Simulation summary

VRuGe (P-6m2), keeping the NbRuGe lattice by HSE12s → calculated energy band gap 0.00 eV
ordered TiGe0.5Si1.5 (P4/mmm) by r²SCAN → D(E) averaged from about 0.4 eV below to about 0.4 eV above EF 0.704 states/eV per atom
Rh10SnPb (C2/m), -2% uniaxial strain parallel to [100] by r²SCAN (remark: without LO-TO splitting) → ω_max(Γ) 229 cm-1
ordered K1.5Rb0.5GeAs2 (Cm) by AM05 → direction-averaged hole mass mh (harmonic mean) 1.044 m0
InPOS3 (P1) by MS2 → calculated smallest direct gap 3.142 eV
PtCu2 (Cmcm) by HSE03 → average volume per atom 13.1 Å³ per atom
AsSeCl (R3m) by DD-PBE0 → calculated energy band gap 1.55 eV
ordered CdS0.4Se0.4Te0.2 (Imm2) by HSE → calculated smallest direct gap 1.360 eV